Calculated properties

Within r2SCAN, missing oxygen atom in amorphous Ga-Zn oxide with an Ga-to-Zn atomic ratio of 2:1 (168-atom sample no. 1, Fermi level at the conduction band minimum, against ½O2) (remark: a learned potential made the glass; not checked against measurements) is found to have an E_f + E_m (lowest formation energy, long-range migration barrier), q = +2 of 4.76 eV.

Within HSE06, V_O in a-In-Ga-Zn-O (In:Ga:Zn = 1:3:6) (154-atom sample no. 7, Fermi level at the conduction band minimum, against ½O2) (remark: a learned potential made the glass; not checked against measurements) is found to have an E_f + E_m (lowest formation energy, long-range migration barrier), q = +2 of 4.65 eV.

H interstitial in amorphous In-Zn-O (In:Zn = 1:2) (156-atom sample no. 5, Fermi level at the conduction band minimum, against ½H2) was studied in HSE06 (relaxed in HSE06) (remark: a learned potential made the glass; the activation energy is too high, to judge by measurements), where its E_f + E_m (lowest formation energy, long-range migration barrier), q = +1 equals 0.04 eV.

V_O in low-density a-InGaZnO₄ (5.24 g/cm³) (168-atom sample no. 4, Fermi level at the conduction band minimum, against ½O2) was studied in HSE06 (relaxed in HSE06) (remark: a learned potential made the glass; not checked against measurements), where its E_f + E_m (lowest formation energy, long-range migration barrier), q = +2 equals 4.11 eV.

H interstitial in amorphous In-Ga-O (In:Ga = 3:1) (180-atom sample no. 5, Fermi level at the conduction band minimum, against ½H2) was studied in HSE06 (remark: a learned potential made the glass; the activation energy is too high, to judge by measurements), where its E_f + E_m (lowest formation energy, long-range migration barrier), q = +1 equals 0.13 eV.

Within HSE06, V_O in a-In-Ga-Zn-O (In:Ga:Zn = 10:1:1) (177-atom sample no. 2, Fermi level at the conduction band minimum, against ½O2) (remark: a learned potential made the glass; not checked against measurements; the highest saddle's energy is only estimated) is found to have an E_f + E_m (lowest formation energy, long-range migration barrier), q = +2 of 2.40 eV.

Within HISS, an O vacancy in amorphous In-Ga-Zn oxide (In:Ga:Zn = 4:2:3) (mean over samples, Fermi level at the conduction band minimum, against ½O2) (remark: a learned potential made the glass; not checked against measurements) is found to have an E_f + E_m (lowest formation energy, long-range migration barrier), q = +2 of 4.40 eV.

an O vacancy in amorphous Ga-Zn oxide (Ga:Zn = 1:1) (162-atom sample no. 1, Fermi level at the conduction band minimum, against ½O2) was studied in HISS (remark: a learned potential made the glass; not checked against measurements; the highest saddle's energy is only estimated), where its E_f + E_m (lowest formation energy, long-range migration barrier), q = +2 equals 5.79 eV.

interstitial H in amorphous In-Ga-Zn oxide (In:Ga:Zn = 2:1:3) (mean over samples, Fermi level at the conduction band minimum, against ½H2) was studied in DD-PBE0 (remark: a learned potential made the glass; the activation energy is too high, to judge by measurements), where its E_f + E_m (lowest formation energy, long-range migration barrier), q = +1 equals 0.43 eV.

Within DD-PBE0, H interstitial in amorphous In-Ga-Zn-O (In:Ga:Zn = 1:3:2) (mean over samples, Fermi level at the conduction band minimum, against ½H2) (remark: a learned potential made the glass; the activation energy is too high, to judge by measurements) is found to have an E_f + E_m (lowest formation energy, long-range migration barrier), q = +1 of 1.15 eV.

H interstitial in amorphous Ga-Zn-O (Ga:Zn = 5:1) (174-atom sample no. 6, Fermi level at the conduction band minimum, against ½H2) was studied in r2SCAN (remark: a learned potential made the glass; the activation energy is too high, to judge by measurements), where its E_f + E_m (lowest formation energy, long-range migration barrier), q = +1 equals 0.87 eV.

H interstitial in amorphous In-Ga-Zn-O (In:Ga:Zn = 1:2:1) (171-atom sample no. 5, Fermi level at the conduction band minimum, against ½H2) was studied in DD-PBE0 (remark: a learned potential made the glass; the activation energy is too high, to judge by measurements; the highest saddle's energy is only estimated), where its E_f + E_m (lowest formation energy, long-range migration barrier), q = +1 equals 0.99 eV.

Within HSE06 (relaxed in HSE06), interstitial H in amorphous In-Zn oxide (In:Zn = 2:1) (168-atom sample no. 1, Fermi level at the conduction band minimum, against ½H2) (remark: a learned potential made the glass; the activation energy is too high, to judge by measurements; the highest saddle's energy is only estimated) is found to have an E_f + E_m (lowest formation energy, long-range migration barrier), q = +1 of -0.13 eV.

V_O in a-In-Ga-Zn-O (In:Ga:Zn = 2:3:1) (174-atom sample no. 6, Fermi level at the conduction band minimum, against ½O2) was studied in HISS (remark: a learned potential made the glass; not checked against measurements; the highest saddle's energy is only estimated; a lower path may be missing), where its E_f + E_m (lowest formation energy, long-range migration barrier), q = +2 equals 4.93 eV.

missing oxygen atom in amorphous In-Ga oxide with an In-to-Ga atomic ratio of 2:1 (180-atom sample no. 1, Fermi level at the conduction band minimum, against ½O2) was studied in DD-PBE0 (remark: a learned potential made the glass; not checked against measurements), where its E_f + E_m (lowest formation energy, long-range migration barrier), q = +2 equals 3.37 eV.

V_O in a-In-Ga-Zn-O (In:Ga:Zn = 3:1:1) (168-atom sample no. 4, Fermi level at the conduction band minimum, against ½O2) was studied in HSE06 (relaxed in HSE06) (remark: a learned potential made the glass; not checked against measurements), where its E_f + E_m (lowest formation energy, long-range migration barrier), q = +2 equals 3.05 eV.